{"formula": "second intermediate in the aqueous cleavage of the Sc-O bond of Sc(OH)2(H2O)-OSi(OH)3 (a cluster model of a silicate of Sc) by H3PO4", "case": "3 further explicit waters, etchant at 1 mol/L, a path on which the metal first binds the new group; at this point: with the bond whole and a new group other than water on the metal", "xc": "B3LYP-D4/C-PCM", "Sc-O distance (bond to the leaving group) [Å]": 2.311}
{"formula": "amorphous In-Ga-Zn-O (In:Ga:Zn = 2:1:2)", "case": "O atom (bonded to 2 In and 1 Zn; 3.99 Å from the defect) at an O vacancy holding one H (charge -1; as H on metal; the missing O was bonded to 1 In, 1 Ga and 1 Zn; nearest metals Ga at 1.5 Å, Zn at 1.9 Å, In at 2.0 Å, Zn at 3.4 Å and Zn at 3.7 Å)", "xc": "LAK on r2SCAN geometries", "remark": "such values missed their lab check; a learned potential made the glass; it may ionize in a larger cell; metals trap two of the electrons, and in HSE06 such forms are almost never as stable as charge +1", "quadrupole coupling C_Q of ¹⁷O [MHz]": 4.50}
{"formula": "SiH3Cl* → SiH2Cl* + H* elementary reaction on Si-terminated PtSi ((011) facet, axes b < a < c) with an Pt precoverage of 17.7 per nm²", "case": "1.58 nm² cell", "xc": "rev-vdW-DF2", "remark": "this method missed its lab check on clean surfaces' barriers; an adsorbed state may be short-lived; it may split as it lands; the path may rise further; only an estimate, as no saddle converged; further bonds break past the saddle; the top lies below the separated reactants or products", "activation barrier from the adsorbed reactant [eV]": -0.07}
{"formula": "α-bismuth selenide", "case": "O replacing Se (O_Se), on the 6c site with 3 Bi neighbours at a mean 2.85 Å", "xc": "HSE06", "remark": "a lower state may be missing; this method missed its lab check", "only stable charge [e]": 0.00}
{"formula": "elementary step C2H2* → CHC* + H* on the Si-terminated ZrSi2(021) surface, axes c < a < b", "xc": "harmonic transition-state theory on RPBE//rev-vdW-DF2", "log10 of the forward rate constant in s⁻¹ (200 °C)": 4.2, "log10 of the forward rate constant in s⁻¹ (300 °C)": 5.8, "log10 of the forward rate constant in s⁻¹ (400 °C)": 6.9, "log10 of the backward rate constant in s⁻¹ (300 °C, per site at unit coverages)": 7.5, "log10 of the reaction probability per collision from the gas (300 °C)": 0.0}
{"formula": "Al adatom on a freestanding SnO monolayer", "xc": "dielectric-dependent range-separated hybrid r2SCAN", "most stable charge with Fermi level in mid gap [e]": 0.00, "highest stable charge [e]": 1, "lowest stable charge [e]": -1}
{"formula": "(2×1) Si0.5Ge0.5(100) with one hydrogen atom chemisorbed on each atom of the surface dimers", "case": "etch step (*Ge)(*Si)(*SiH)GeH + HF(g) → (*Ge)(*SiH)GeHF + *SiH (HF breaking the Ge-Si back bond), at the Ge that starts bonded to H at 1.54, Si at 2.40, Si at 2.46 and Ge at 2.44 Å, whose 2.40 Å bond breaks, 1.22 nm² cell", "xc": "HSE06-D3(BJ)//r2SCAN+rVV10", "remark": "its k-points omit Γ, so the gap may be too wide; one random arrangement of the alloy", "calculated gap of the thin slab with its surface states (before the step) [eV]": 2.07, "highest occupied level of the slab (before the step, relative to vacuum) [eV]": -5.26, "lowest unoccupied level of the slab (before the step, relative to vacuum) [eV]": -3.19, "calculated gap of the thin slab with its surface states (at the transition state) [eV]": 1.83, "calculated gap of the thin slab with its surface states (with the products adsorbed) [eV]": 2.15}
{"formula": "non-crystalline ZnSnO3", "case": "reaction Zn-O + H2 → Zn-H + H-O of one molecule with one Zn-O bond, at one 2.07 Å bond picked as typical, with the attacked Zn bonded to 4 O, and the leaving O to 3 Zn and 1 Sn at angles of 80°, 109° and 125° to the bond", "xc": "PBE0-D3(BJ) on r2SCAN+rVV10 geometries", "remark": "barely checked against measurements; a learned potential made the glass; other bonds change too; probably about 0.2 eV too low, to judge by coupled cluster on molecules; the search is unsure in glasses with a metal; reducing the cations instead may be far more favourable; includes the molecule's move from another atom, where it may react more easily; a higher saddle may lie on the way", "activation barrier (from the molecule's lowest state beside the bond) [eV]": 1.24}
{"formula": "In_i in amorphous La2Si2O7", "case": "Fermi level at mid-gap", "xc": "HSE06 on r2SCAN geometries", "remark": "not checked against measurements; a learned potential made the glass", "most stable charge state [e]": 1}
{"formula": "silicon", "case": "C interstitial (C_i), net spin 1 μB at charge +1 and 0 μB at charge 0", "xc": "r2SCAN", "remark": "from an extrapolated curve; such barriers missed their lab check, and real ones can be far lower", "classical capture barrier from the configuration-coordinate curves (hole capture at charge 0) [eV]": 0.01}
{"formula": "magnesium aluminate spinel", "sg": "Fd-3m, cubic", "case": "Ni replacing Mg (Ni_Mg)", "xc": "DD-RSH-CAM", "remark": "this charge state isn't settled", "distance from the Ni atom to its nearest neighbour, O (charge -1) [Å]": 1.99, "displacement of the Ni atom from the lattice site (charge -1) [Å]": 0.13}
{"formula": "rutile tin dioxide", "case": "Hg replacing Sn (Hg_Sn), charge -1, spin 1/2, about C2h symmetry, nucleus: Sn with 6 O at 1.97 to 2.08 Å, 3.22 Å from the atom with the most spin, mean of 2 alike", "xc": "DD-PBE0 on HSE06 geometries", "remark": "the isotropic part lacks core polarization", "isotropic ¹¹⁹Sn hyperfine coupling a [MHz]": 70.2, "axial ¹¹⁹Sn hyperfine coupling b (A∥ = a + 2b) [MHz]": -0.62}